Sc4CoRu2Ga (R-3m) | r2SCAN meta-GGA | magnitude of the Ru quadrupole coupling constant 11.0 MHz | position of the highest-frequency peak in the ruthenium NQR spectrum 3.23 MHz | electric field gradient (EFG) Vzz at gallium nuclei -0.25 ×10²¹ V/m² | electric field gradient asymmetry η at the gallium nucleus 0.58 | magnitude of the Ga quadrupole coupling constant 1.01 MHz | position of the highest-frequency peak in the gallium NQR spectrum 0.534 MHz
Nb3O7F (Pnma) | r2SCAN shifted to the HSE06 gap | refractive index at 589 nm for light polarized along a 2.15 | nb(589 nm) 2.20 | index of refraction for c-polarized light (589 nm) 2.23
RbCeMnS3 (Cmcm) | r2SCAN+rVV10 shifted to the HSE06 gap | energy at which direct absorption first reaches 1 per micrometre 3.12 eV | calculated absorption threshold measured from the band-gap energy 0.04 eV | energy at which direct absorption first reaches 10 per micrometre 5.04 eV | 589 nm absorption coefficient due to k-conserving transitions 0.00 per μm | ideal PCE at 0.5 μm absorber thickness (direct transitions only) 2.8 %
TlYHgS3 (Cmcm) | r2SCAN+rVV10 | shortest Hg–S bond length 2.37 Å | shortest Y–S bond length 2.74 Å | shortest Tl–S bond length 2.98 Å
VPtGa (Cmmm) | r2SCAN meta-GGA | density of states at the Fermi level with spin-orbit coupling 0.44 per eV per atom
CoOF3 (C2/m) | r2SCAN+U+rVV10 | Pugh ratio (K/G) 3.34 | speed of sound (longitudinal) 4.16 km s⁻¹ | S-wave velocity VS 1.93 km s⁻¹ | average speed of sound 2.17 km s⁻¹ | Debye characteristic temperature 285 K | amorphous limit of the lattice thermal conductivity 0.87 W/m-K
Na2CoPt2O6 (C2/m) | r2SCAN+U | V/N 12.0 Å3/atom
TiNi14Ga (P4/mmm) | r2SCAN with spin–orbit coupling | orbital magnetic moment of titanium with spins along c -0.005 Bohr magnetons | m_orb(Ti) for M ∥ a -0.006 Bohr magnetons